Computed values

| Compound | Symmetry | Case | Functional | Remark | Calculated band gap [eV] |
|---|---|---|---|---|---|
| MgPb3S3Se | Cm | (010) surface, 10.2 Å film | r2SCAN+rVV10 | - | 0.96 |
| NbAu | #123 | (110) surface, 8.0 Å slab | DFT (r2SCAN) | - | 0.00 |
| NiCu | Pmma | - | rMS-RPBEl | - | 0.00 |
| Ca$_{3}$Ir$_{2}$Zn$_{3}$ | #63 | (001) surface, 22.2 Å slab | hybrid DFT (HSE06) | - | 0.00 |
| ordered BaSn$_{0.75}$Ge$_{2.25}$ | #8 | - | r2SCAN+SOC | - | 0.00 |
| Lu$_{2}$Ni$_{2}$In | - | (100)-cut slab, approx. thickness 7 Å, Sc instead of the outermost Lu | DFT (PBEsol) | - | 0.00 |
| CoNiGe | - | (10$\bar{1}$0)-cut slab, ca. 11 Å thick, in the ordered crystal's own setting, outermost Co sites occupied by Ru | hybrid DFT (HSE06) | - | 0.00 |
| KZnSb | #194 | (11$\bar{2}$0) surface, 4.5 Å slab | hybrid DFT (HSE06) | - | 1.95 |
| Ti3Ga | Pm-3m | (111) surface, 11.5 Å film | hybrid DFT (HSE06) | - | 0.00 |
| MgSn$_{2}$Sb$_{2}$ | #36 | (100) surface, 4.7 Å slab | hybrid DFT (HSE06) | - | 0.73 |
| FeCo$_{2}$Ni$_{2}$ | #160 | (11$\bar{2}$0) surface, 4.9 Å slab | DFT (PBEsol) | - | 0.00 |
| HgGeSb2 | I-42d | (110) surface, 11.2 Å film | r2SCAN+SOC | - | 0.16 |
| InSbSeTe2 | R-3m | sheet, 1 layer | GW (G₀W₀@r2SCAN) | - | 1.12 |
| GaAlNP | Pmc21 | - | hybrid DFT (HSE06) | - | 1.00 |
| Hf2MnO3 | P-62c | - | HSE03 | - | 0.00 |
| RbNa$_{2}$SbO$_{4}$ | #121 | (100) surface, 14.9 Å slab | hybrid DFT (HSE06) | - | 4.09 |
| PtPdAuGa | #99 | - | HSE12s | - | 0.00 |
| Ta6Nb | R-3 | (11-20) surface, 12.3 Å film | DFT (r2SCAN) | - | 0.00 |
| Ag$_{4}$Al | #87 | (101) surface, 10.2 Å slab | hybrid DFT (HSE06) | - | 0.00 |
| Ti$_{6}$CuGa$_{2}$ | #189 | (10$\bar{1}$0) surface, 12.6 Å slab | HSEsol | - | 0.00 |
| Pd$_{2}$AuGa$_{2}$ | #127 | - | DFT (r2SCAN) | - | 0.00 |
| ordered Hf$_{1.75}$Ti$_{1.25}$N$_{4}$ | #6 | - | GW (G₀W₀@r2SCAN) | - | 1.51 |
| BaPdIn | #12 | (010) surface, 9.5 Å slab | DFT (LDA) | - | 0.00 |
| ZrGe$_{3}$ | #63 | - | HISS | - | 0.00 |
| Ti$_{3}$Ir$_{2}$NiIn$_{2}$Al | - | (010)-cut slab, ca. 13 Å thick, in the ordered crystal's own setting, outermost In sites occupied by Pb | DFT (r2SCAN) | - | 0.00 |
| Y3Sc7 | C2/m | (100) surface, 8.3 Å film | HISS | - | 0.00 |
| lithium hafnium chloride | #148 | two-dimensional structure, 3-layer | rVV10 | - | 4.06 |
| MgLu2TiO6 | P21/c | (010) surface, 8.3 Å film | hybrid DFT (HSE06) | - | 4.64 |
| Mn$_{5}$Ga$_{6}$ | #71 | (001) surface, 17.7 Å slab | DFT (r2SCAN) | - | 0.00 |
| V$_{5}$W$_{4}$Ru | #123 | - | HSE12s+SOC | - | 0.00 |
| UMo$_{2}$O$_{6}$ | #12 | - | hybrid DFT (HSE06) | doubtful | 0.00 |
| LaIr$_{2}$SnSb | #129 | - | TM | - | 0.00 |